A substitutional P impurity paired with a Ge vacancy in diamond-cubic Ge (at the measured lattice, charge -3, atom: P with 3 Ge at 2.38 to 2.39 Å, part of the defect) was studied in r2SCAN ΔSCF (remark: such values missed their lab check, which had only other elements; one k-point can split like atoms by about 0.3 eV), where its P 2p core-level binding energy shift relative to substitutional P on the Ge site in charge state +1 equals -1.58 eV, its initial-state term of ΔE$_B$(P 2p) (reference: P on the Ge site, defect charge +1) equals -1.68 eV and its final-state relaxation contribution to the P 2p BE shift (reference: P on the Ge sublattice at charge +1) equals 0.10 eV.
A P atom (bonded to 4 Ga at 2.36 to 2.37 Å; 6.8 Å into the GaP from the interface) in a stack of pseudomorphic GaP on Si(001) was studied in r2SCAN ΔSCF on HSE06 geometries (remark: atoms' shifts narrowly missed their lab check; one small model of the interface), where its P 2p binding energy shift relative to the average inside the GaP layer equals 0.00 eV.
Within r2SCAN ΔSCF, a P atom occupying a C lattice site paired with a C-site vacancy in 4H-SiC (space group P6$_3$mc, No. 186) (4H polytype, charge +1, on the C site with 4 Si at 1.89 Å and the C site with 4 Si at 1.88 to 1.90 Å, atom: P with 4 Si at 2.15 to 2.25 Å, part of the defect) (remark: such values missed their lab check, which had only other elements) is found to have a P 2p core-level binding energy shift relative to substitutional P on the Si site in charge state +1 of -2.97 eV, an initial-state term of ΔE$_B$(P 2p) (reference: P on the Si site, defect charge +1) of -2.75 eV and a final-state relaxation contribution to the P 2p BE shift (reference: P on the Si sublattice at charge +1) of -0.22 eV.
Within HSE06 ΔSCF on r2SCAN geometries, a P atom occupying an Al lattice site in corundum (Al$_2$O$_3$) (charge -4, atom: P with 2 O at 1.81 to 2.05 Å and 2 Al at 2.23 to 2.27 Å, part of the defect) (remark: such values missed their lab check, which had only other elements) is found to have a P 2p core-level binding energy shift relative to substitutional P on the Al site in charge state +2 of -11.00 eV.
Within HSE06 ΔSCF on r2SCAN geometries, P on Se's site next to a vacancy of Se in 2H-WSe2 (space group P63/mmc) (2H polytype, at the measured lattice, charge -1, atom: P with 3 W at 2.42 to 2.46 Å, part of the defect) (remark: such values missed their lab check, which had only other elements) is found to have a P 2p core-level binding energy shift relative to substitutional P on the Se site in charge state -1 of 0.04 eV.
An In-site vacancy paired with a P-site vacancy in zinc-blende InP (charge -2, atom: P with 3 In at 2.52 to 2.53 Å, 2.2 Å from the defect) was studied in HSE06 ΔSCF on r2SCAN geometries (remark: such values missed their lab check, which had only other elements; one k-point can split like atoms by about 0.3 eV), where its E$_B$(P 2p) − E$_B$(P 2p, perfect crystal) equals -1.11 eV.
A P atom occupying a Si lattice site paired with a P atom occupying a Si lattice site in β-Si$_3$N$_4$ (charge 0, atom: P with 3 N at 1.72 to 1.77 Å, part of the defect) was studied in r2SCAN ΔSCF (remark: such values missed their lab check, which had only other elements), where its P 2p core-level binding energy shift relative to substitutional P on the Si site in charge state +1 equals -3.01 eV, its initial-state term of ΔE$_B$(P 2p) (reference: P on the Si site, defect charge +1) equals -2.95 eV and its final-state relaxation contribution to the P 2p BE shift (reference: P on the Si sublattice at charge +1) equals -0.06 eV.
Within r2SCAN ΔSCF, a F atom occupying an O lattice site paired with a P atom occupying a Si lattice site in sinoite (Si$_2$N$_2$O) (charge -2, atom: P with 2 N at 1.78 to 1.81 Å and 1 Si at 2.25 Å, part of the defect) (remark: such values missed their lab check, which had only other elements) is found to have a P 2p core-level binding energy shift relative to substitutional P on the Si site in charge state +1 of -7.36 eV, an initial-state term of ΔE$_B$(P 2p) (reference: P on the Si site, defect charge +1) of -6.96 eV and a final-state relaxation contribution to the P 2p BE shift (reference: P on the Si sublattice at charge +1) of -0.40 eV.